Compound	Space group	System	Method	Remark	Result
CaTi₂N₃	P3̄m1, #164	-	r²SCAN	-	electrical resistivity due to phonon scattering at room temperature in the direction of highest conductivity, calculated with r²SCAN 56.38 micro-ohm cm; maximum-to-minimum directional resistivity ratio from the r²SCAN functional 2.20; phonon-limited resistivity at 77 K from the Ziman formula (r2SCAN) 6.47 micro-ohm cm; r2SCAN relative temperature coefficient of the electron-phonon resistivity, d(ln ρ)/dT, at room temperature 0.421 % per K; Drude relaxation time at room temperature (r2SCAN) 4.7 fs; ħω_p (r²SCAN) 3.89 eV
Mg2In2Se5	P-3m1	compare: mixture	PBEsol against the same mixture relaxed again	-	ΔE vs. competing-phase mixture (PBEsol) -2 meV atom⁻¹
SrLaSi₄	I4̄m2, #119	-	r²SCAN	-	atomic volume 22.4 A^3/atom
ScRuZn2	I4/mmm	(112) surface	r²SCAN	-	specific surface energy 1.62 J m-2
CaLaGa₂	Amm2, #38	-	r2SCAN+rVV10	-	enthalpy of formation -0.62 eV atom⁻¹
(111)-oriented Fe₂MnSi surface	F4̄3m, #216	-	r²SCAN	-	specific surface energy 2.10 J m-2
YPtF₇	P2₁/c, #14	-	r2SCAN0	-	calculated electronic band gap 6.00 eV
Zn₂GeO₄ (zinc orthogermanate)	Pnma, #62	-	r²SCAN	-	enthalpy of formation -1.71 eV atom⁻¹
ordered In₀.₅Ga₀.₅N	I4̄2d, #122	-	r2SCANh	without LO-TO splitting	highest phonon wavenumber at q = 0 (without LO–TO splitting) 664 1/cm
Ca₃Cu₄Zn₄	Immm, #71	-	r²SCAN	-	total magnetic moment per atom 0.00 Bohr magnetons per atom
Bi₂Sc₄O₉	P1, #1	-	r2SCANh	-	atomic volume 14.4 A^3/atom
Na₂ZnGeO₄	Pc, #7	-	r²SCAN	-	r2SCAN-BTE phonon thermal conductivity at room temperature, maximised over all directions 7.65 W/(m·K)